Computed values

Task: estimate the HSE06 with spin-orbit coupling result for tetragonal SrPbAs2 [#122].
Answer: HSE06+SOC band gap 0.19 eV and E_inv (HSE06, negative for inverted bands) 0.19 eV

Task: estimate the HSE06 with spin-orbit coupling result for TaAsTe [Immm].
Answer: HSE06+SOC band gap 0.00 eV

Q: What does HSE06 with spin-orbit coupling give for trigonal Sr2AgHgSnBi [#156]?
A: The HSE06+SOC band gap is 0.00 eV.

Q: What does HSE06 with spin-orbit coupling give for ZnGaAsPo [P63mc]?
A: The HSE06+SOC band gap is 0.00 eV.

Q: What does HSE06 with spin-orbit coupling give for cubic Pb4OS3 [#221]?
A: The HSE06+SOC band gap is 0.00 eV and the E_inv (HSE06, negative for inverted bands) is -1.01 eV.

Task: estimate the HSE06 with spin-orbit coupling result for orthorhombic TiIrAs [#62].
Answer: HSE06+SOC band gap 0.00 eV and E_inv (HSE06, negative for inverted bands) -0.52 eV

Q: What does HSE06 with spin-orbit coupling give for trigonal Ge2Sb4Se3 [#164]?
A: The HSE06+SOC band gap is 0.23 eV and the E_inv (HSE06, negative for inverted bands) is -0.36 eV.

Q: What does HSE06 with spin-orbit coupling give for zinc blende InBi?
A: The HSE06+SOC band gap is 0.00 eV and the E_inv (HSE06, negative for inverted bands) is -2.14 eV.